Relaxed structures from a DFT study of Rh on In's site in In2O3 (Ia-3)

They can include metastable forms and reference structures, such as a clean host or a free molecule. Learned potentials proposed many of the starting structures, and made any amorphous part.

A periodic cell (In63O96Rh), relaxed in HSE06:
160
Lattice="0 -10.157 -10.157 0 -10.157 10.157 -10.157 0 10.157" pbc="T T T"
In -2.168 -10.176 -7.642
O -0.968 -11.584 -6.434
O -1.418 -8.814 -6.075
In -2.54 -12.352 -5.084
In -0.002 -10.16 -5.082
In 0 -5.078 -5.078
O -1.421 -13.892 -4.109
O -3.655 -8.814 -4.113
O -4.109 -11.578 -3.736
O -1.346 -11.128 -3.664
O -0.97 -6.5 -3.737
In -0.001 -12.698 -2.885
In -2.196 -15.241 -2.54
In -2.885 -10.158 -2.541
In -2.193 -5.078 -2.542
In -0.02 -17.799 -2.168
In -5.084 -12.696 -2.196
O -3.735 -14.266 -1.421
O -6.434 -11.124 -1.428
O -1.344 -9.187 -1.422
O -0.97 -13.821 -1.346
O -4.107 -8.739 -1.346
O -0.961 -3.66 -1.346
O -1.428 -16.591 -0.968
O -3.664 -11.503 -0.971
O -1.418 -6.421 -0.969
In -0.003 -15.239 -0.002
In -2.541 -13.042 -0.001
In -7.642 -12.325 -0.019
In -5.082 -10.159 -0.003
In 0 -10.157 0
In -2.54 -7.962 -0.001
In -5.078 -5.078 0
In -2.516 -2.864 -0.009
Rh 0 0 0
O -1.338 -1.299 0.908
O -3.649 -16.587 0.972
O -1.422 -11.501 0.969
O -6.496 -8.811 0.961
O -3.657 -6.42 0.97
O -0.908 -18.976 1.299
O -4.113 -13.812 1.344
O -6.075 -11.575 1.343
O -8.858 -11.065 1.338
O -0.969 -8.735 1.344
O -4.099 -3.648 1.339
O -1.346 -14.264 1.418
O -3.736 -9.188 1.418
O -6.429 -6.052 1.419
O -1.343 -4.082 1.418
In -0.001 -12.697 2.195
In -5.079 -7.615 2.193
In -2.884 -15.236 2.539
In -2.194 -10.156 2.54
In -7.294 -10.148 2.516
In -2.881 -5.07 2.535
In -5.087 -12.692 2.881
In -10.148 -7.641 2.863
In 0.001 -7.615 2.885
In -5.078 -2.539 2.884
O -1.339 -16.214 3.647
O -3.727 -0.972 3.649
O -4.108 -16.654 3.736
O -6.421 -14.265 3.66
O -9.185 -13.806 3.727
O -0.969 -11.575 3.736
O -3.737 -11.127 3.657
O -8.811 -9.196 3.661
O -6.052 -8.737 3.728
O -4.106 -6.498 3.732
O -1.344 -6.044 3.655
O -6.425 -4.106 3.659
O -3.659 -13.889 4.106
O -6.509 -11.496 4.099
O -1.418 -8.811 4.107
O -8.738 -6.429 4.105
O -3.659 -3.736 4.108
In -2.535 -17.433 5.07
In -5.076 -15.233 5.081
In -7.618 -13.041 5.078
In -2.542 -12.35 5.079
In -5.078 -10.157 5.078
In -7.615 -7.964 5.078
In -2.539 -7.273 5.079
In -5.081 -5.081 5.076
In 0 -5.078 5.078
In -7.622 -2.881 5.087
In -5.078 0 5.078
O -6.498 -16.578 6.049
O -1.419 -13.885 6.052
O -8.739 -11.503 6.05
O -3.647 -8.818 6.058
O -6.498 -6.425 6.051
O -6.051 -13.816 6.425
O -4.105 -11.576 6.429
O -9.188 -8.739 6.421
O -0.972 -6.508 6.43
O -6.049 -3.659 6.421
O -6.43 -19.342 6.508
O -3.732 -16.208 6.498
O -8.813 -14.27 6.502
O -1.346 -11.118 6.496
O -6.42 -9.187 6.5
O -3.736 -6.049 6.497
O -8.818 -4.1 6.51
In -5.079 -17.775 7.273
In -0.009 -12.673 7.293
In -5.07 -7.622 7.276
In -7.276 -15.244 7.622
In -7.962 -10.158 7.617
In -2.863 -10.166 7.641
In -7.273 -5.078 7.618
In -5.078 -12.699 7.964
In -10.156 -7.617 7.962
O -8.814 -16.232 8.739
O -3.728 -14.261 8.738
O -6.421 -11.126 8.739
O -8.811 -6.05 8.739
O -6.058 -16.666 8.818
O -9.188 -11.579 8.813
O -1.299 -9.249 8.819
O -4.082 -8.739 8.814
O -6.044 -6.502 8.813
O -9.249 -1.338 8.858
O -8.819 -19.015 9.249
O -6.5 -13.894 9.187
O -3.661 -11.503 9.196
O -8.735 -8.813 9.188
O -6.508 -3.727 9.185
In -7.641 -17.45 10.166
In -7.617 -12.352 10.158
In -5.075 -10.155 10.16
In -2.515 -7.989 10.176
In -7.616 -7.272 10.158
In -10.154 -5.075 10.159
In -5.078 -5.078 10.157
O -8.739 -13.893 11.126
O -6.493 -8.811 11.128
O -8.729 -3.723 11.125
O -9.196 -16.653 11.503
O -6.05 -11.575 11.503
O -9.187 -6.493 11.503
O -8.813 -11.126 11.579
O -3.723 -9.19 11.585
O -6.422 -6.048 11.577
In -10.137 -2.514 12.325
In -5.073 -7.617 12.353
In -7.964 -15.236 12.699
In -7.272 -10.156 12.698
In -7.961 -5.073 12.697
O -8.811 -9.186 13.821
O -9.187 -13.813 13.894
O -6.048 -8.736 13.893
O -6.502 -11.5 14.27
O -8.736 -6.422 14.266
In -10.155 -10.154 15.239
In -7.617 -7.961 15.241
O -8.739 -11.5 16.232
O -9.189 -8.73 16.591
In -7.989 -10.137 17.799

A periodic cell (In63O96Rh, charge +1, net moment 1 μB), relaxed in HSE06:
160
Lattice="0 -10.157 -10.157 0 -10.157 10.157 -10.157 0 10.157" pbc="T T T"
In -2.177 -10.158 -7.628
O -0.963 -11.577 -6.479
O -1.41 -8.811 -6.082
In -2.542 -12.354 -5.087
In 0 -5.078 -5.079
O -1.419 -13.89 -4.114
O -3.656 -8.815 -4.117
O -4.108 -11.577 -3.737
O -1.345 -11.129 -3.686
O -0.969 -6.502 -3.739
In 0.001 -12.701 -2.885
In -2.2 -15.239 -2.547
In -2.882 -10.157 -2.547
In -2.195 -5.085 -2.546
In -0.022 -17.781 -2.176
In -5.077 -12.702 -2.201
O -3.732 -14.269 -1.419
O -6.442 -11.129 -1.429
O -1.343 -9.189 -1.425
O -0.969 -13.839 -1.349
O -4.106 -8.74 -1.348
O -0.96 -3.658 -1.348
O -1.421 -16.624 -0.975
O -3.669 -11.505 -0.973
O -1.415 -6.417 -0.968
In -0.005 -15.242 0.003
In -2.542 -13.042 0
In -7.627 -12.332 -0.029
In -5.078 -10.157 -0.007
In 0 -10.157 0
In -2.537 -7.962 -0.003
In -5.078 -5.079 0
In -2.527 -2.88 -0.029
Rh 0 0 0
O -1.311 -1.242 0.839
O -3.65 -16.584 0.975
O -1.422 -11.503 0.969
O -6.498 -8.806 0.953
O -3.651 -6.414 0.969
O -0.886 -18.986 1.293
O -4.119 -13.807 1.342
O -6.1 -11.567 1.346
O -8.875 -11.009 1.283
O -0.968 -8.734 1.345
O -4.095 -3.643 1.334
O -1.349 -14.268 1.415
O -3.738 -9.187 1.416
O -6.425 -6.048 1.427
O -1.347 -4.046 1.412
In -0.003 -12.696 2.196
In -5.069 -7.61 2.194
In -2.886 -15.231 2.543
In -2.196 -10.156 2.538
In -7.274 -10.131 2.524
In -2.882 -5.064 2.535
In -5.091 -12.692 2.881
In -10.137 -7.631 2.877
In -0.001 -7.613 2.885
In -5.081 -2.539 2.883
O -1.338 -16.216 3.647
O -1.342 -6.036 3.648
O -3.722 -0.972 3.648
O -4.107 -16.654 3.736
O -6.422 -14.263 3.662
O -9.181 -13.806 3.731
O -0.973 -11.574 3.74
O -3.742 -11.126 3.654
O -8.805 -9.202 3.653
O -6.047 -8.731 3.728
O -4.103 -6.494 3.732
O -6.423 -4.103 3.66
O -3.662 -13.89 4.104
O -6.513 -11.493 4.097
O -1.417 -8.807 4.109
O -8.733 -6.429 4.107
O -3.66 -3.733 4.104
In -2.537 -17.432 5.07
In -5.076 -15.234 5.081
In -7.614 -13.042 5.084
In -2.547 -12.353 5.074
In -10.15 -10.16 5.073
In -5.078 -10.157 5.078
In -0.007 -10.154 5.084
In -7.61 -7.961 5.083
In -2.543 -7.272 5.073
In -5.081 -5.08 5.076
In 0 -5.079 5.078
In -7.62 -2.882 5.087
In -5.078 0 5.078
O -8.74 -11.507 6.048
O -6.497 -16.581 6.053
O -1.424 -13.885 6.05
O -3.644 -8.821 6.06
O -6.495 -6.424 6.052
O -6.054 -13.82 6.425
O -4.11 -11.583 6.429
O -9.184 -8.74 6.417
O -0.976 -6.508 6.426
O -6.05 -3.66 6.421
O -6.435 -19.342 6.509
O -3.734 -16.211 6.497
O -8.815 -14.278 6.509
O -1.351 -11.112 6.504
O -6.415 -9.188 6.503
O -3.735 -6.051 6.495
O -8.819 -4.098 6.51
In -5.076 -17.775 7.274
In -0.02 -12.683 7.279
In -5.066 -7.622 7.276
In -7.275 -15.25 7.622
In -7.961 -10.158 7.619
In -2.883 -10.183 7.633
In -7.271 -5.083 7.614
In -5.088 -12.704 7.963
In -10.154 -7.618 7.961
O -8.81 -16.269 8.745
O -3.732 -14.266 8.73
O -6.419 -11.127 8.741
O -8.808 -6.046 8.742
O -6.062 -16.671 8.823
O -9.189 -11.58 8.812
O -4.057 -8.747 8.811
O -6.038 -6.507 8.815
O -1.282 -9.305 8.874
O -9.271 -1.327 8.864
O -6.506 -13.9 9.188
O -3.659 -11.508 9.204
O -8.735 -8.811 9.187
O -6.507 -3.73 9.182
O -8.846 -19.072 9.318
In -7.63 -17.434 10.186
In -7.62 -12.352 10.16
In -5.079 -10.158 10.164
In -2.53 -7.982 10.186
In -7.615 -7.272 10.157
In -10.152 -5.072 10.154
In -5.078 -5.079 10.157
O -8.742 -13.897 11.125
O -6.488 -8.809 11.13
O -8.736 -3.69 11.132
O -9.197 -16.656 11.505
O -6.051 -11.574 11.505
O -9.188 -6.475 11.506
O -8.814 -11.125 11.582
O -3.715 -9.185 11.586
O -6.425 -6.045 11.576
In -10.136 -2.533 12.333
In -5.08 -7.612 12.358
In -7.962 -15.229 12.703
In -7.275 -10.157 12.704
In -7.957 -5.075 12.704
O -8.812 -9.185 13.843
O -9.188 -13.812 13.896
O -6.049 -8.737 13.894
O -6.501 -11.499 14.274
O -8.738 -6.424 14.271
In -7.615 -7.96 15.244
O -8.747 -11.502 16.239
O -9.194 -8.737 16.636
In -7.98 -10.156 17.785

A periodic cell (In63O96Rh, charge +2, net moment 2 μB), relaxed in HSE06:
160
Lattice="0 -10.157 -10.157 0 -10.157 10.157 -10.157 0 10.157" pbc="T T T"
In -2.183 -10.168 -7.613
O -0.962 -11.58 -6.47
O -1.401 -8.812 -6.096
In -2.549 -12.359 -5.074
In 0 -5.078 -5.078
O -1.419 -13.891 -4.109
O -3.652 -8.816 -4.122
O -4.108 -11.575 -3.734
O -1.345 -11.132 -3.683
O -0.968 -6.502 -3.743
In -2.199 -15.245 -2.55
In -2.199 -5.087 -2.552
In -2.882 -10.155 -2.546
In -5.067 -12.711 -2.208
O -3.726 -14.278 -1.417
O -6.457 -11.134 -1.431
O -1.344 -9.189 -1.425
O -4.11 -8.743 -1.352
O -0.959 -3.649 -1.352
O -0.969 -13.87 -1.346
O -1.399 -16.7 -0.976
O -3.682 -11.51 -0.969
O -1.417 -6.415 -0.976
In -7.606 -12.351 -0.057
In -0.001 -15.243 0.018
In -2.543 -13.043 0.002
In -5.082 -10.153 -0.012
In 0 -10.157 0
In -2.537 -7.961 -0.007
In -5.079 -5.078 0
In 0 -5.07 -0.018
In -2.538 -2.889 -0.035
Rh 0 0 0
O -1.308 -1.274 0.863
O -3.654 -16.571 0.983
O -1.422 -11.505 0.969
O -6.496 -8.806 0.957
O -3.652 -6.417 0.966
O -8.95 -10.851 1.247
O -0.876 -19.006 1.278
O -4.13 -13.795 1.339
O -6.16 -11.562 1.346
O -0.967 -8.728 1.343
O -4.097 -3.644 1.335
O -1.354 -14.272 1.415
O -3.743 -9.192 1.412
O -6.424 -6.047 1.431
O -1.359 -4.074 1.401
In -0.002 -12.695 2.198
In -5.061 -7.604 2.193
In -0.042 -2.576 2.2
In -2.197 -10.154 2.534
In -7.24 -10.1 2.549
In -2.89 -5.073 2.538
In -2.888 -15.223 2.551
In -5.101 -12.692 2.879
In -10.127 -7.627 2.889
In -0.002 -7.606 2.88
In -5.084 -2.542 2.886
O -1.337 -16.218 3.645
O -3.75 -11.126 3.646
O -8.799 -9.213 3.648
O -4.109 -16.651 3.735
O -6.429 -14.256 3.663
O -9.187 -13.81 3.726
O -0.977 -11.574 3.742
O -6.037 -8.716 3.739
O -4.101 -6.496 3.735
O -1.342 -6.035 3.653
O -6.422 -4.102 3.664
O -3.723 -0.976 3.652
O -3.669 -13.889 4.101
O -6.513 -11.486 4.096
O -1.419 -8.807 4.106
O -8.729 -6.432 4.111
O -3.658 -3.734 4.105
In -2.536 -17.432 5.067
In -5.079 -15.234 5.082
In -7.616 -13.038 5.087
In -2.551 -12.356 5.062
In -10.147 -10.163 5.082
In -5.078 -10.157 5.079
In -0.01 -10.151 5.075
In -7.606 -7.957 5.096
In -2.541 -7.275 5.071
In -5.078 -5.08 5.076
In 0 -5.078 5.079
In -7.621 -2.881 5.09
In -5.079 0 5.079
O -1.428 -13.882 6.046
O -6.499 -16.579 6.052
O -8.738 -11.507 6.052
O -3.643 -8.827 6.062
O -6.488 -6.424 6.056
O -6.056 -13.817 6.422
O -4.12 -11.597 6.419
O -9.181 -8.739 6.416
O -0.97 -6.504 6.431
O -6.048 -3.662 6.422
O -6.434 -19.337 6.505
O -3.735 -16.211 6.493
O -8.815 -14.279 6.504
O -1.358 -11.101 6.509
O -6.408 -9.187 6.511
O -3.728 -6.058 6.495
O -8.82 -4.095 6.513
In -5.074 -17.771 7.272
In -10.155 -12.708 7.277
In -0.03 -12.686 7.268
In -5.056 -7.622 7.278
In -7.267 -15.241 7.619
In -7.96 -10.159 7.624
In -2.917 -10.213 7.609
In -7.269 -5.091 7.606
In -10.117 -17.739 7.958
In -5.096 -12.709 7.965
In -10.155 -7.619 7.959
O -3.733 -14.267 8.727
O -6.414 -11.121 8.745
O -8.804 -6.041 8.743
O -6.06 -16.669 8.822
O -8.799 -16.24 8.756
O -9.19 -11.585 8.814
O -3.999 -8.751 8.811
O -6.028 -6.518 8.818
O -1.208 -9.459 8.909
O -9.281 -1.308 8.879
O -6.505 -13.896 9.191
O -3.661 -11.508 9.201
O -8.736 -8.808 9.189
O -6.503 -3.742 9.175
O -8.849 -19.039 9.295
In -7.619 -17.424 10.192
In -7.62 -12.352 10.165
In -5.075 -10.161 10.169
In -2.551 -7.963 10.213
In -7.614 -7.27 10.155
In -5.078 -5.078 10.157
O -8.741 -13.898 11.133
O -6.475 -8.803 11.127
O -8.759 -3.612 11.134
O -9.199 -16.664 11.509
O -6.047 -11.57 11.509
O -9.188 -6.443 11.503
O -8.813 -11.125 11.583
O -3.701 -9.18 11.588
O -6.431 -6.035 11.575
In -5.09 -7.602 12.365
In -7.959 -15.226 12.709
In -7.276 -10.158 12.704
In -7.958 -5.069 12.708
O -8.812 -9.182 13.84
O -9.189 -13.811 13.9
O -6.049 -8.738 13.891
O -6.505 -11.498 14.279
O -8.738 -6.423 14.266
In -7.609 -7.954 15.232
O -8.756 -11.501 16.253
O -9.195 -8.734 16.627
In -7.974 -10.146 17.77

A periodic cell (In63O96Rh, charge +1, net moment 1 μB), relaxed in HSE06:
160
Lattice="0 -10.157 -10.157 0 -10.157 10.157 -10.157 0 10.157" pbc="T T T"
In -2.174 -10.186 -7.627
O -0.971 -11.586 -6.442
O -1.409 -8.811 -6.101
In -2.545 -12.358 -5.077
In 0.001 -5.079 -5.079
O -1.42 -13.894 -4.108
O -3.649 -8.815 -4.12
O -4.112 -11.577 -3.733
O -1.347 -11.13 -3.67
O -0.969 -6.503 -3.743
In 0 -12.704 -2.883
In -2.197 -15.245 -2.543
In -2.885 -10.157 -2.543
In -2.195 -5.084 -2.548
In 0 -17.785 -2.178
In -5.081 -12.704 -2.2
O -3.732 -14.271 -1.42
O -6.466 -11.132 -1.421
O -1.345 -9.188 -1.423
O -0.955 -3.653 -1.352
O -0.971 -13.844 -1.346
O -4.11 -8.742 -1.35
O -1.42 -16.637 -0.963
O -3.681 -11.506 -0.97
O -1.417 -6.417 -0.974
In -0.003 -15.241 0.006
In -2.543 -13.042 0
In -7.624 -12.333 -0.023
In -5.084 -10.154 -0.006
In 0.001 -10.157 -0.001
In -2.538 -7.961 -0.004
In -5.078 -5.079 -0.001
In -2.525 -2.878 -0.021
Rh 0.001 0 -0.001
O -1.327 -1.293 0.885
O -3.648 -16.584 0.975
O -1.422 -11.503 0.967
O -6.498 -8.809 0.959
O -3.654 -6.419 0.968
O -0.851 -19.031 1.282
O -4.12 -13.806 1.341
O -6.111 -11.569 1.346
O -8.915 -10.996 1.31
O -0.967 -8.732 1.343
O -4.097 -3.647 1.337
O -1.349 -14.266 1.416
O -3.739 -9.189 1.414
O -6.428 -6.051 1.423
O -1.345 -4.075 1.41
In -0.001 -12.696 2.195
In -5.071 -7.611 2.194
In -2.884 -15.23 2.542
In -2.195 -10.154 2.536
In -7.277 -10.128 2.526
In -2.882 -5.07 2.536
In -5.092 -12.692 2.881
In -10.13 -7.633 2.882
In 0.001 -7.611 2.881
In -5.082 -2.543 2.885
O -1.335 -16.217 3.643
O -3.73 -0.975 3.649
O -4.106 -16.653 3.734
O -6.423 -14.261 3.659
O -9.184 -13.806 3.721
O -0.97 -11.573 3.738
O -3.742 -11.126 3.65
O -8.805 -9.204 3.658
O -6.047 -8.73 3.731
O -4.102 -6.498 3.733
O -1.342 -6.04 3.655
O -6.424 -4.105 3.662
O -3.662 -13.89 4.102
O -6.514 -11.491 4.095
O -1.416 -8.809 4.106
O -8.73 -6.429 4.109
O -3.659 -3.736 4.107
In -2.535 -17.433 5.065
In -5.077 -15.233 5.08
In -7.617 -13.04 5.08
In -2.547 -12.351 5.069
In -10.156 -10.164 5.078
In -5.078 -10.157 5.078
In 0 -10.151 5.077
In -7.609 -7.963 5.087
In -2.538 -7.274 5.076
In -5.079 -5.082 5.076
In 0.001 -5.079 5.078
In -7.621 -2.881 5.09
In -5.078 0 5.078
O -6.497 -16.579 6.049
O -1.425 -13.885 6.046
O -8.74 -11.506 6.05
O -3.642 -8.824 6.061
O -6.494 -6.425 6.053
O -6.054 -13.817 6.423
O -4.109 -11.584 6.424
O -9.186 -8.741 6.418
O -0.972 -6.509 6.435
O -6.05 -3.662 6.422
O -6.426 -19.339 6.506
O -3.732 -16.21 6.494
O -8.814 -14.275 6.501
O -1.35 -11.111 6.497
O -6.414 -9.188 6.505
O -3.733 -6.054 6.497
O -8.821 -4.097 6.512
In -5.074 -17.772 7.271
In -0.026 -12.682 7.274
In -5.064 -7.622 7.275
In -7.274 -15.244 7.62
In -7.961 -10.161 7.619
In -2.879 -10.187 7.63
In -7.271 -5.085 7.613
In -5.085 -12.704 7.962
In -10.155 -7.619 7.96
O -8.811 -16.239 8.746
O -3.728 -14.264 8.732
O -6.417 -11.125 8.741
O -8.807 -6.048 8.739
O -6.059 -16.667 8.818
O -9.188 -11.583 8.813
O -1.241 -9.319 8.845
O -4.045 -8.746 8.81
O -6.036 -6.509 8.815
O -9.305 -1.284 8.874
O -6.501 -13.896 9.187
O -3.658 -11.506 9.196
O -8.733 -8.812 9.188
O -6.507 -3.731 9.18
O -8.829 -19.021 9.27
In -10.153 -5.073 10.149
In -7.631 -17.437 10.176
In -7.618 -12.353 10.16
In -5.072 -10.161 10.161
In -2.532 -7.981 10.178
In -7.612 -7.272 10.156
In -5.078 -5.079 10.156
O -8.739 -13.897 11.129
O -6.474 -8.809 11.125
O -8.736 -3.678 11.119
O -9.201 -16.662 11.508
O -6.045 -11.573 11.505
O -9.185 -6.471 11.501
O -8.811 -11.127 11.578
O -3.69 -9.182 11.577
O -6.424 -6.043 11.575
In -10.155 -2.53 12.334
In -5.075 -7.611 12.356
In -7.961 -15.231 12.703
In -7.271 -10.158 12.699
In -7.959 -5.07 12.698
O -8.809 -9.185 13.825
O -9.187 -13.812 13.898
O -6.044 -8.738 13.889
O -6.507 -11.499 14.275
O -8.736 -6.421 14.264
In -7.611 -7.956 15.233
O -8.747 -11.503 16.256
O -9.185 -8.728 16.598
In -7.981 -10.128 17.783

A periodic cell (In63O96Rh), relaxed in HSE06:
160
Lattice="0 -10.157 -10.157 0 -10.157 10.157 -10.157 0 10.157" pbc="T T T"
In -2.167 -10.177 -7.643
O -0.967 -11.585 -6.435
O -1.417 -8.814 -6.076
In -2.539 -12.353 -5.085
In -0.001 -10.16 -5.082
In 0.001 -5.079 -5.079
O -1.42 -13.893 -4.11
O -3.655 -8.814 -4.113
O -4.109 -11.578 -3.736
O -1.345 -11.128 -3.665
O -0.969 -6.501 -3.738
In 0 -12.699 -2.886
In -2.195 -15.242 -2.54
In -2.884 -10.158 -2.542
In -2.193 -5.078 -2.542
In -0.019 -17.8 -2.169
In -5.084 -12.697 -2.196
O -3.735 -14.266 -1.421
O -6.433 -11.125 -1.428
O -1.343 -9.188 -1.423
O -0.97 -13.821 -1.346
O -4.106 -8.739 -1.347
O -0.96 -3.661 -1.347
O -1.427 -16.591 -0.969
O -3.664 -11.503 -0.971
O -1.417 -6.422 -0.97
In -0.002 -15.239 -0.003
In -2.541 -13.043 -0.002
In -7.642 -12.325 -0.02
In -5.081 -10.16 -0.003
In 0.001 -10.157 -0.001
In -2.539 -7.963 -0.002
In -5.078 -5.079 -0.001
In -2.515 -2.864 -0.01
Rh 0.001 0 0
O -1.338 -1.3 0.907
O -3.649 -16.587 0.972
O -1.421 -11.502 0.969
O -6.496 -8.811 0.96
O -3.656 -6.42 0.969
O -0.907 -18.976 1.299
O -4.112 -13.813 1.343
O -6.075 -11.575 1.342
O -8.857 -11.065 1.337
O -0.969 -8.735 1.343
O -4.099 -3.648 1.338
O -1.346 -14.265 1.417
O -3.735 -9.188 1.417
O -6.428 -6.053 1.419
O -1.343 -4.082 1.417
In -0.001 -12.697 2.194
In -5.078 -7.616 2.192
In -2.883 -15.236 2.538
In -2.194 -10.156 2.539
In -7.293 -10.148 2.515
In -2.881 -5.07 2.535
In -5.087 -12.693 2.88
In -10.147 -7.642 2.863
In -5.078 -2.539 2.883
O -1.338 -16.215 3.647
O -3.726 -0.973 3.648
O -4.107 -16.655 3.735
O -6.42 -14.265 3.659
O -9.184 -13.807 3.726
O -0.969 -11.575 3.735
O -3.737 -11.127 3.656
O -8.81 -9.197 3.66
O -6.052 -8.738 3.727
O -4.105 -6.499 3.731
O -1.343 -6.045 3.654
O -6.424 -4.106 3.658
O -3.658 -13.889 4.105
O -6.509 -11.496 4.099
O -1.417 -8.811 4.106
O -8.737 -6.429 4.104
O -3.659 -3.736 4.107
In -2.535 -17.433 5.069
In -5.076 -15.234 5.08
In -7.617 -13.041 5.077
In -2.541 -12.351 5.078
In -5.078 -10.157 5.078
In -7.615 -7.964 5.077
In -2.538 -7.274 5.078
In -5.08 -5.081 5.075
In 0.001 -5.079 5.078
In -7.621 -2.881 5.086
In -5.078 0 5.078
O -6.497 -16.578 6.049
O -8.738 -11.504 6.049
O -1.419 -13.885 6.052
O -3.647 -8.819 6.057
O -6.498 -6.425 6.05
O -6.051 -13.816 6.424
O -4.104 -11.577 6.428
O -9.187 -8.74 6.421
O -0.972 -6.508 6.429
O -6.049 -3.66 6.42
O -6.429 -19.342 6.507
O -3.732 -16.209 6.498
O -8.813 -14.27 6.501
O -1.346 -11.118 6.496
O -6.419 -9.188 6.5
O -3.736 -6.05 6.497
O -8.817 -4.1 6.509
In -5.078 -17.775 7.272
In -0.008 -12.673 7.293
In -5.069 -7.622 7.275
In -7.275 -15.245 7.621
In -7.962 -10.159 7.617
In -2.863 -10.167 7.641
In -7.272 -5.079 7.617
In -5.077 -12.699 7.963
In -10.155 -7.618 7.962
O -8.813 -16.233 8.739
O -3.727 -14.262 8.737
O -6.421 -11.126 8.738
O -8.81 -6.05 8.738
O -6.057 -16.667 8.817
O -9.187 -11.579 8.812
O -1.299 -9.25 8.819
O -4.081 -8.739 8.813
O -6.044 -6.502 8.813
O -9.249 -1.338 8.857
O -8.818 -19.015 9.249
O -6.5 -13.895 9.186
O -3.66 -11.504 9.195
O -8.734 -8.813 9.187
O -6.507 -3.727 9.184
In -7.641 -17.451 10.165
In -7.617 -12.352 10.158
In -5.075 -10.155 10.159
In -2.514 -7.989 10.176
In -7.615 -7.272 10.157
In -10.154 -5.076 10.158
In -5.078 -5.079 10.156
O -8.738 -13.893 11.125
O -6.492 -8.812 11.127
O -8.729 -3.723 11.124
O -9.196 -16.654 11.502
O -6.049 -11.575 11.502
O -9.186 -6.493 11.502
O -8.812 -11.127 11.578
O -3.722 -9.19 11.584
O -6.421 -6.048 11.577
In -10.137 -2.515 12.324
In -5.072 -7.618 12.352
In -7.963 -15.236 12.698
In -7.271 -10.157 12.698
In -7.961 -5.073 12.696
In -10.156 -7.616 13.042
O -8.81 -9.187 13.821
O -9.186 -13.814 13.894
O -6.047 -8.736 13.892
O -6.501 -11.501 14.269
O -8.736 -6.422 14.265
In -10.154 -10.155 15.238
In -7.617 -7.962 15.241
O -8.739 -11.501 16.232
O -9.189 -8.73 16.59
In -7.989 -10.138 17.799
